First-principles data

| Crystal | Symmetry | Case | Theory | Remark | Result |
|---|---|---|---|---|---|
| Na2NiFeF7 | Imma | neutral Fe vacancy, 44-atom cell | DFT-r2SCAN | not the ground state | total spin magnetic moment of the cell 20 Bohr magnetons; maximum local spin moment 4.250 Bohr magnetons |
| MnBi2ZnO6 | R3 | Al atom occupying a Zn lattice site (AlZn), 1 out of 4 | DFT-PBEsol | - | total spin magnetic moment of the cell 13 Bohr magnetons; maximum local spin moment 3.213 Bohr magnetons |
| kesterite-type ZnCu2GeTe4 | - | Co atom occupying a Cu lattice site (CoCu) (site 2 of 2), 1 out of 10 | DFT-r2SCAN | doubtful: the moment doesn't fit the electron count, so bands are partly filled on this k-mesh | total spin magnetic moment of the cell 2.368 Bohr magnetons; maximum local spin moment 2.131 Bohr magnetons |
| Ga3AlB4N8 | P3m1 | Hg substituting for B (site 1 of 4), 25% Hg | DFT (LDA) | doubtful | total spin magnetic moment of the cell 0.000 Bohr magnetons; maximum local spin moment 0.000 Bohr magnetons |
| Ge7C | Imm2 | Mn substituting for Ge (site 5 of 7), 1 in 28 | TASK | doubtful: the moment doesn't fit the electron count, so bands are partly filled on this k-mesh | total spin magnetic moment of the cell 3.656 Bohr magnetons; maximum local spin moment 3.774 Bohr magnetons |
| NiBa3Ge2O8 | P-3m1 | Al atom occupying a Ge lattice site (AlGe), 1 out of 4 | DFT-PBEsol | doubtful: two programs disagree under PBEsol | total spin magnetic moment of the cell 5 Bohr magnetons |
| Zr3TiO8 | Cmmm | Bi substituting for Zr (site 1 of 2), 1 in 6 | vdW-DF-C09 | doubtful | total spin magnetic moment of the cell 0.499 Bohr magnetons; maximum local spin moment 0.089 Bohr magnetons |
| NaCl-type plutonium monotelluride | - | Lu atom occupying a Pu lattice site (LuPu), 1 out of 16 | DFT-HSE06 | - | total spin magnetic moment of the cell 89.42 Bohr magnetons; maximum local spin moment 5.423 Bohr magnetons |
| CdNa2STe | P3m1 | N atom occupying a S lattice site (NS), 16.7% N substitution | DFT-PBEsol | - | total spin magnetic moment of the cell 1 Bohr magnetons; maximum local spin moment 0.683 Bohr magnetons |
| CrSCl | Pmmn | neutral S-on-Cl antisite, 24-atom cell | r²SCAN+rVV10 | - | total spin magnetic moment of the cell 23 Bohr magnetons; maximum local spin moment 2.884 Bohr magnetons |
| chalcopyrite MgSiAs2 | I-42d | Sn substituting for As, 1 in 32 | DFT-PBEsol | - | total spin magnetic moment of the cell 1 Bohr magnetons; maximum local spin moment 0.174 Bohr magnetons |
| CuBa2F6 | Cmce | neutral vacancy on the F sublattice (VF) (5-fold site), supercell of 36 atoms | r²SCAN0 | - | total spin magnetic moment of the cell 3 Bohr magnetons; maximum local spin moment 0.850 Bohr magnetons |
| B3 beryllium sulfide | - | Br atom occupying a S lattice site (BrS), 6.25% Br substitution | DFT-r2SCAN | doubtful | total spin magnetic moment of the cell 0.111 Bohr magnetons; maximum local spin moment 0.003 Bohr magnetons |
| SnI2O6F2 | P2_1 | neutral vacancy on the F sublattice (VF) (site 2 of 2), supercell of 44 atoms | SOGGA | - | total spin magnetic moment of the cell 1.001 Bohr magnetons; maximum local spin moment 0.310 Bohr magnetons |
| CaSrNI | R3m | Sc atom occupying a Ca lattice site (ScCa), 1 out of 7 | DFT-PBEsol | doubtful | total spin magnetic moment of the cell 0.479 Bohr magnetons; maximum local spin moment 0.018 Bohr magnetons |
| Ba3MnSn2O9 | P-3m1 | neutral Mn-on-Sn antisite, 30-atom cell | r²SCAN+rVV10 | - | total spin magnetic moment of the cell 9 Bohr magnetons; maximum local spin moment 2.680 Bohr magnetons |